At the LAK level, Ge3Sn2Pb3 [Fmm2] (remark: doubtful: it includes the strain energy of another functional's geometry) shows a mixing energy relative to Ge3Sn5 and Ge3Pb5 in the Fmm2 structure of 26.51 meV atom⁻¹.